{"formula": "CH3CH2CHCH2 on Ru(10-15)", "xc": "detailed balance with unit sticking on rev-vdW-DF2", "remark": "this method missed its lab check on binding energies", "log10 of the desorption rate constant in s⁻¹ (200 °C)": -3.3, "log10 of the desorption rate constant in s⁻¹ (300 °C)": 0.3, "log10 of the desorption rate constant in s⁻¹ (400 °C)": 2.9}